## Mg5Sb(100) surface in No. 65, 4.4 Å thick film
DFT (LDA) results
workfunction: 3.54 eV

## GeBi2S2Te2 in No. 160, 2D sheet, 2 ML
rVV10 results
remark: doubtful
workfunction: 4.10 eV

## BiPt2Te3 in No. 164, neutral Te on the Bi site, 36-site supercell
DFT-r2SCAN results
density of states N(E) averaged over approximately EF ± 0.4 eV: 0.374 states/eV per atom

## SnCoAc2O6 in No. 12, neutral vacancy on the Ac sublattice, relative to the pure elements, supercell of 30 atoms
DFT-HSE06 results
remark: not the ground state; doubtful: it includes the strain energy of another functional's geometry
formation energy E_f: 9.84 eV

## InAlPSb in Cc, (010) surface, 12.7 Å film
PET-OMat-S (machine-learned potential) results
E_surf: 0.52 J/m^2

## Sr2YS3 in P-3m1
DFT-PBEsol results
K0: 68 GPa

## Al8Ge in No. 139, Ga on the Al site (next to 11 Al and 1 Ge), substituted fraction x = 1/24
PBEsol+D3(BJ) results
density of states N(E) averaged over approximately EF ± 0.4 eV: 0.430 states/eV per atom

## Ni2SrSi2N(100) surface in No. 139, 9.5 Å thick film
DFT-HSE06 results
workfunction: 3.36 eV

## L21 GaNi2V(110) surface, 4.0 Å thick film
DFT-PBEsol results
E_surf: 1.97 J/m^2

## AuCsSe2S(001) surface in No. 15, 14.1 Å thick film
PET-OMat-S (machine-learned potential) results
E_surf: 0.05 J/m^2

## W3V4Ti2(0001) surface in No. 164, 8.0 Å thick film
DFT-PBEsol results
E_surf: 3.16 J/m^2

## WV6 in No. 2
DFT-PBEsol results
cell volume per atom: 13.4 A^3/atom

## α-TeVO4 in P21/c, Ta substituting for V, 1 in 8
DFT-PBEsol results
net μ_spin per cell: 8 μB
maximum local spin moment: 1.111 μB

## B1 HfN, Pt on the Hf site, substituted fraction x = 1/16
DFT-HSE06 results
density of states N(E) averaged over approximately EF ± 0.4 eV: 0.240 states/eV per atom

## Ni4Fe, (100) surface slab, ~7 Å thick ({211} of the parent cubic lattice), outermost Ni replaced by Pt
DFT-r2SCAN results
density of states N(E) averaged over approximately EF ± 0.2 eV: 1.031 states/eV per atom
spin polarisation near the Fermi level: -71.67 %
maximum local spin moment: 3.065 μB

## Zn6Ag6Sr in No. 12, neutral vacancy on the Zn sublattice (site 1 of 2), relative to the pure elements, supercell of 26 atoms
DFT-HSE06 results
remark: doubtful: it includes the strain energy of another functional's geometry
formation energy E_f: 0.84 eV

## AgBC4N4 in No. 215, Cl on the C site, substituted fraction x = 1/12
DFT (LDA) results
calculated largest spacing between adjacent energy levels near the Fermi level: 0.846 eV
calculated occupied-unoccupied gap: 0.846 eV

## Sc5As4S in No. 71
DFT-r2SCAN results
cell volume per atom: 20.0 A^3/atom

## SrSc2O4 in Cmcm
rMS-RPBEl results
remark: doubtful: it includes the strain energy of another functional's geometry
E_form: -3.19 eV atom⁻¹

## Sc2Pd2Sn in R-3m, (0001) surface, 14.7 Å film
DFT-HSE06 results
workfunction: 3.01 eV

## Ga2IrRuLa(100) surface in No. 119, 8.7 Å thick film
OFR2 results
workfunction: 4.11 eV

## Y3BiMo4N12 in C2
DSH results
E_onset (α = 10 μm⁻¹): 2.695 eV
optical reflectivity at a wavelength of 589 nm: 26.94 %
refractive index n (λ = 589 nm): 3.158
589 nm extinction coefficient: 0.000
refractive index n (λ = 193 nm): 2.331
193 nm extinction coefficient: 1.734

## Fe2P2O7 in C2/m
DFT-HSE06 results
remark: doubtful: the run may have ended in a false, metastable or unconverged electronic or spin state
calculated E_gap: 1.01 eV

## Al2Ga5P4As3 in No. 160
DFT-r2SCAN results
lattice constant a: 3.923 Å
cell parameter along the c axis: 67.29 Å

## Mg2TeO5 in No. 15
DD-RSH-CAM results
calculated largest spacing between adjacent energy levels near the Fermi level: 6.690 eV
calculated occupied-unoccupied gap: 6.690 eV

## Rh2Ru in No. 139
DFT-r2SCAN results
cell volume per atom: 13.6 A^3/atom

## BaCaAg2Zn2 in P-3m1
HSEsol+SOC results
calculated E_gap: 0.00 eV

## ordered Ta0.5Nb0.5Pd6Zn in No. 139
DFT-PBEsol results
density of states N(E) averaged over approximately EF ± 0.4 eV: 0.493 states/eV per atom
VRH shear modulus G: 81.47 GPa
Young's modulus (Voigt–Reuss–Hill average): 215.5 GPa
Γ-point frequency of the computational cell's topmost phonon branch: 240.1 cm⁻¹
mixing energy relative to TaPd6Zn and NbPd6Zn in the P4/mmm structure: 0.125 meV/atom
Poisson's ratio from the Hill-averaged bulk and shear moduli: 0.322

## Au2PtBa6P in No. 146, neutral vacancy on the Au sublattice (site 2 of 2), 40-site supercell
DFT-HSE06 results
density of states N(E) averaged over approximately EF ± 0.4 eV: 0.645 states/eV per atom

## ordered In0.25Ga0.75P0.75As0.25(11-20) surface in No. 160, 4.0 Å thick film
DFT-HSE06 results
E_surf: 0.51 J/m^2

## NbRb3Se3Te in No. 160, neutral native Rb interstitial, 32-site supercell
DFT-PBEsol results
remark: doubtful: the moment doesn't fit the electron count, so bands are partly filled on this k-mesh
net μ_spin per cell: 0.839 μB
maximum local spin moment: 0.163 μB

## AlZnPd4Zr2(10-10) surface in No. 164, 11.1 Å thick film
DFT (LDA) results
workfunction: 4.16 eV